At the r²SCAN on HSE06 geometries level, In replacing Hf adjacent to Zr replacing Hf in monoclinic HfO$_{2}$ in P2$_{1}$/c (charge 0, spin 1/2, about C1 symmetry, nucleus: Hf with 7 O at 2.05 to 2.24 Å, 2.11 Å from the atom with the most spin) (remark: the isotropic part lacks core polarization) shows a ¹⁷⁷Hf isotropic hyperfine parameter a$_{iso}$ of -15.8 MHz and a ¹⁷⁷Hf dipolar HFC A$_{dip}$ (A∥ = A$_{iso}$ + 2A_dip) of -0.56 MHz.